- Au6Sn7Si3P12 [R3], temperature: 300: r²SCAN+rVV10 share of the heat-carrying phonons' scattering that is by four-phonon collisions at 300 K by the Boltzmann equation in r2SCAN 19.3 %, free path beyond which half of the heat is carried at 300 K by the Boltzmann equation in r2SCAN 2.1 nm
- LaThGe2MoN7 [Cmm2]: DFT-HSE06 calculated band gap 2.56 eV
- VNbNiO<sub>6</sub> [C2/m]: DFT-r2SCAN (remark: without LO-TO splitting) highest zone-center phonon frequency 884 cm-1
- tetragonal Li2CuTaSe4 [P-42m, tetragonal], temperature: 300: Boltzmann equation in PET-MAD, on a structure that the potential relaxed and DFT didn't share of the lattice thermal conductivity that is tunnelling between modes at 300 K by the Boltzmann equation in a learned potential 1.50 %, share of the heat-carrying phonons' scattering that is by four-phonon collisions at 300 K by the Boltzmann equation in a learned potential 23.7 %, free path beyond which half of the heat is carried at 300 K by the Boltzmann equation in a learned potential 68.0 nm, lattice thermal conductivity along a at 300 K by the Boltzmann equation in a learned potential 2.11 W/(m K), lattice thermal conductivity along b at 300 K by the Boltzmann equation in a learned potential 2.11 W/(m K), lattice thermal conductivity along c at 300 K by the Boltzmann equation in a learned potential 7.27 W/(m K)
- CaCu5-type Cu<sub>5</sub>Y: DFT-r2SCAN net magnetic moment 0.00 μB/atom
- Ta<sub>2</sub>Ni<sub>4</sub>O<sub>9</sub> [P-3c1]: Boltzmann equation in r²SCAN+U (remark: without scattering by spins) ratio of the best direction's lattice thermal conductivity to the worst's at 300 K by the Boltzmann equation in r2SCAN+U 1.01, lattice thermal conductivity in r2SCAN+U at 300 K in the worst direction 8.10 W/(m K), mean lattice thermal conductivity at 300 K by the Boltzmann equation in r2SCAN+U 8.17 W/(m K)
- Bi<sub>2</sub>SnCuCo<sub>3</sub>Zr<sub>3</sub>(1 1 6) surface [Imm2], spin-restricted: r²SCAN+rVV10 (remark: may be polar) surface energy 1.78 J/m2
- orthorhombic lanthanum vanadite: r²SCAN+U, with HSE06's ε∞ highest vibration at Γ, with the longitudinal shift 708 cm⁻¹, largest principal refractive index 2.30